Computed values

We ran rev-vdW-DF2 on PdSnTe4 (space group No. 12) (keeping the PdSnSe4 lattice) and found that its lowest zone-center optical phonon frequency (negative if imaginary) is 31.00 cm^-1. We ran PBEsol on Sc3N2S (space group No. 71) and found that its lowest zone-center optical phonon frequency (negative if imaginary) is 140.4 cm^-1. We ran r2SCAN on Y6SbO12 (space group No. 148) and found that its lowest zone-center optical phonon frequency (negative if imaginary) is 126.8 cm^-1. We ran PBEsol on VRu2Zn (space group No. 123) (pressure: 8 GPa) and found that its lowest zone-center optical phonon frequency (negative if imaginary) is 78.79 cm^-1. When Pt3Ag2Cu (space group No. 164) (-2% axial strain in the [11-20] direction) is calculated with r2SCAN, the lowest zone-center optical phonon frequency (negative if imaginary) is 30.51 cm^-1. We ran PET-OMat-S (machine-learned potential) on SrPt2Al9 (space group No. 191) and found that its lowest zone-center optical phonon frequency (negative if imaginary) is -64.12 cm^-1. When hafnium trisulphide (space group No. 11) (+4.5% axial strain in the [010] direction) is calculated with HSE06+D3, the lowest zone-center optical phonon frequency (negative if imaginary) is 69.95 cm^-1. We ran PBEsol on InGa3AsBi3 (space group No. 38) ((001) plane strained biaxially by +1%, remaining dimensions unchanged) and found that its lowest zone-center optical phonon frequency (negative if imaginary) is 27.87 cm^-1. When In5Ga2P7 (space group I-4m2) is calculated with PET-OMAD-S (machine-learned potential), the lowest zone-center optical phonon frequency (negative if imaginary) is 43.92 cm^-1. We ran r2SCAN on BaPtAu4 (space group No. 65) (pressure: 2 GPa) and found that its lowest zone-center optical phonon frequency (negative if imaginary) is 50.18 cm^-1. We ran r2SCAN+D3(BJ) on Au2Br3Cl (space group No. 6) (pressure: 4 GPa) and found that its lowest zone-center optical phonon frequency (negative if imaginary) is 43.56 cm^-1. We ran MACE-MPA-0 (machine-learned potential) on K2NiF4-type calcium orthosilicate (+1.5% shear deformation between [001] and [100]) and found that its lowest zone-center optical phonon frequency (negative if imaginary) is 181.1 cm^-1. We ran PBEsol on WGe5C6 (space group No. 21) (pressure: 6 GPa) and found that its lowest zone-center optical phonon frequency (negative if imaginary) is 133.1 cm^-1. We ran rVV10 on SbSe (space group No. 164) and found that its lowest zone-center optical phonon frequency (negative if imaginary) is 19.00 cm^-1. We ran PBEsol on Sc3Cu2Zn (space group No. 123) and found that its lowest zone-center optical phonon frequency (negative if imaginary) is 104.0 cm^-1. We ran PBEsol on Mg3SnS4 (space group No. 123) (+1.8% shear deformation between [100] and [001]) and found that its lowest zone-center optical phonon frequency (negative if imaginary) is 65.51 cm^-1. When Nb2V3Ni (space group No. 166) is calculated with PET-OMat-S (machine-learned potential), the lowest zone-center optical phonon frequency (negative if imaginary) is 132.6 cm^-1. When ZrPdIn (space group No. 194) is calculated with r2SCAN, the lowest zone-center optical phonon frequency (negative if imaginary) is 67.78 cm^-1. When ZnTeO4 (space group No. 13) ((010) biaxial strain, ε = +1.2%) is calculated with PBEsol, the lowest zone-center optical phonon frequency (negative if imaginary) is 108.5 cm^-1. When CaSrGaSi (space group Amm2) is calculated with PET-MAD-S 1.6 (machine-learned potential), the lowest zone-center optical phonon frequency (negative if imaginary) is 114.9 cm^-1. We ran PBEsol on Sr4Se2BrCl3 (space group Cm) and found that its lowest zone-center optical phonon frequency (negative if imaginary) is 59.09 cm^-1, its mean electronic dielectric constant ε∞ is 3.776 and its n∞ (orientational average) is 1.943. When Nb3CrC4 (space group No. 221) ((001) plane strained biaxially by +2%, remaining dimensions unchanged) is calculated with HSE06, the lowest zone-center optical phonon frequency (negative if imaginary) is 187.7 cm^-1. We ran SevenNet-0 (machine-learned potential) on hexagonal MnCoGe (space group No. 194) (uniaxial strain ∥ [11-20]: +3%, transverse dimensions constant) and found that its lowest zone-center optical phonon frequency (negative if imaginary) is -69.84 cm^-1. We ran PET-OMAD-S (machine-learned potential) on ReB2 (space group R-3m) and found that its lowest zone-center optical phonon frequency (negative if imaginary) is 93.18 cm^-1. We ran r2SCAN on InGa2AlP4 (space group No. 156) (keeping the InGa2AlAs4 lattice) and found that its lowest zone-center optical phonon frequency (negative if imaginary) is 57.92 cm^-1. When RbAuH2I4 (space group No. 23) is calculated with r2SCAN+D4, the lowest zone-center optical phonon frequency (negative if imaginary) is -38.47 cm^-1, the mean electronic dielectric constant ε∞ is 4.287 and the n∞ (orientational average) is 2.071. When YRe2Ga2C (space group No. 123) (keeping the YMn2Ga2C lattice) is calculated with MACE-MPA-0 (machine-learned potential), the lowest zone-center optical phonon frequency (negative if imaginary) is 64.74 cm^-1. We ran PET-MAD-S 1.6 (machine-learned potential) on Ta4Si3Ge (space group C2/m) and found that its lowest zone-center optical phonon frequency (negative if imaginary) is -98.25 cm^-1. When In3Al2PSb4 (space group No. 160) ((0001) biaxial strain, ε = +3%) is calculated with PBEsol, the lowest zone-center optical phonon frequency (negative if imaginary) is 27.32 cm^-1. When HfZrZnGa (space group No. 119) is calculated with PET-OMAD-S (machine-learned potential), the lowest zone-center optical phonon frequency (negative if imaginary) is 125.9 cm^-1. We ran r2SCAN on Ag2In2SeS3 (space group No. 5) ((001) biaxial strain, ε = +1.5%) and found that its lowest zone-center optical phonon frequency (negative if imaginary) is 29.99 cm^-1. We ran MACE-MPA-0 (machine-learned potential) on RuRh2Pd (space group No. 123) and found that its lowest zone-center optical phonon frequency (negative if imaginary) is 107.9 cm^-1.